Simulation summary

When CuFeAu<sub>2</sub>O<sub>6</sub> (C2/c) is calculated with r2SCAN+U, the electron density of states mass is 9.9 m_e, the effective density of conduction states at 300 K is 7.8e+20 per cm³, the distance to the next conduction band of its spin is 0.24 eV, the hole mass is 2.4 m_e, the hole density of states mass is 3.8 m_e and the effective density of valence states at 300 K is 1.9e+20 per cm³.
When RbCuPdS<sub>5</sub> (P2<sub>1</sub>/m) is calculated with r²SCAN, the electron density of states mass is 5.2 m_e, the effective density of conduction states at 300 K is 2.9e+20 per cm³, the distance to the next conduction band is 0.00 eV, the hole mass is 1.3 m_e, the hole density of states mass is 2.7 m_e and the effective density of valence states at 300 K is 1.1e+20 per cm³.
We ran r2SCAN+rVV10 on C16H16HgN2O8S2 (P-1) and found that its electron density of states mass is 4.3 m_e, its effective density of conduction states at 300 K is 2.2e+20 per cm³, its distance to the next conduction band is 0.09 eV, its hole mass is 30 m_e, its hole density of states mass is 12 m_e and its effective density of valence states at 300 K is 9.8e+20 per cm³.
We ran r2SCAN+rVV10 on BaSrMgSbAs (Cmc2<sub>1</sub>) and found that its electron density of states mass is 0.54 m_e, its effective density of conduction states at 300 K is 1e+19 per cm³, its distance to the next conduction band is 0.66 eV, its hole mass is 0.73 m_e, its hole density of states mass is 1.0 m_e and its effective density of valence states at 300 K is 2.5e+19 per cm³.